Calculated properties

potassium ruthenium hydride (K2RuH6) (P-3m1) / rSCAN / CBM effective mass: 0.89 mₑ
Mg2SOCl2 (C2) / HSE12s / calculated band gap E_g: 3.19 eV
PuPt2 intermetallic (Fd-3m) / PBEsol / stiffness matrix element C44: 98.64 GPa / maximum spin magnetic moment on a single atom: 4.958 μ_B / VRH Poisson's ratio: 0.298 / longitudinal wave speed c_L in a polycrystal: 3.974 km s⁻¹ / v_t (polycrystal): 2.130 km s⁻¹ / θ_D^el: 268.8 K
NaScO2 (P63/mmc) / HSE06 / calculated band gap E_g: 5.77 eV
LiPd2Zn intermetallic (Fm-3m) / optB88-vdW / electronic DOS in a window of about ±0.2 eV centered on the Fermi energy: 0.179 states/eV per atom / mean Fermi velocity ⟨v_F⟩: 10.25 10⁵ m/s
Hg3ZnS2Se2 (P3m1), [1-100] axis strained uniaxially by +0.5% / r2SCAN / lattice parameter a: 4.177 Å / length of lattice vector c: 13.90 Å / density: 7.056 g/cc / average distance from each atom to its closest neighbor: 2.526 Å / minimum distance from Zn to its nearest neighbors: 2.449 Å / distance from zinc to the furthest atom in its first coordination sphere: 2.493 Å
hafnium oxide (Fm-3m), using the NpO2 cell parameters / HSE06 / calculated E_g (direct): 4.783 eV; vs experimental value: unstrained HfO2 (phase not stated): smallest direct gap 5.9 eV
La2In2SeS5 (Cm) / rev-vdW-DF2 / CBM effective mass: 0.40 mₑ
hexagonal ditungsten trinitride, [0001] axis strained uniaxially by +2.4% / HSE06+D3(BJ) / electronic DOS in a window of about ±0.2 eV centered on the Fermi energy: 0.275 states/eV per atom / ΔE vs. the undeformed cell: 2.621 meV atom⁻¹ / uniaxial stress σ (positive in tension): 2.794 GPa
TaF3Br (C2/m) / SevenNet-0+D3(BJ) (machine-learned potential) (remark: doubtful: it relaxed to a cell whose proportions differ from the given one's by over 8%) / bulk elastic modulus: 19 GPa
Mg8Te3Se5 (Cm) / SOGGA (remark: doubtful: it includes the strain energy of another functional's geometry) / E_f: -0.91 eV atom⁻¹
magnesium gallium hafnium oxide (MgGa2HfO6) (R3) / HSE06 / calculated band gap E_g: 5.43 eV